rev-vdW-DF2//r2SCAN+rVV10 gives the reaction O-H* + MoO2Cl2 → O-MoO2Cl* + HCl at a full inhibitor layer of trimethoxy(propyl)silane (bound by Si(nPr)(OMe)3 + H* → SiC5H13O2* + CH4O; 1.8 per nm²), less one molecule per cell, on O-terminated TiN(111) with 1 ML O on the sites of the next N layer and H on 1/3 of the O atoms (lateral cell area: 1.62 nm²) (remark: not checked against measurements) a reaction energy between isolated reactants and isolated products of -0.21 eV. LAK on r2SCAN geometries gives an O atom (bonded to 1 In, 2 Ga and 1 Zn; to 1 In and 2 Ga without the defect; 2.48 Å from the defect) at interstitial H (charge -1; as H on metal; nearest metals Ga at 1.6 Å, Ga at 2.1 Å, Zn at 2.9 Å, Ga at 3.2 Å and Ga at 3.2 Å) in amorphous mixed oxide of indium, gallium and zinc in the atomic proportions 2:1:2 (remark: such values missed their lab check; a learned potential made the glass; usually not the lowest form at this charge) a ¹⁷O quadrupolar coupling constant C_Q of 4.61 MHz.